{"formula": "Mg2TlSbN4", "sg": "Pmn21", "xc": "DFT (PBEsol)", "directionally averaged hole effective mass (harmonic mean) [mₑ]": 0.966}